K2Mn3S4 (P2/c); r²SCAN with the gap of HSE06, with independent particles; Im(ñ) of the film at 248 nm 0.83; n (film, λ = 248 nm) 2.45
stephanite (Ag5S4Sb), (112) facet; r²SCAN+rVV10; surface energy per unit area 0.53 J/m^2